Computed values

Compound & Space group & Method & Computed band gap [eV] \\
\hline
CsO$_8$P$_2$Ta & C2/m & DFT-HSE06 & 5.16 \\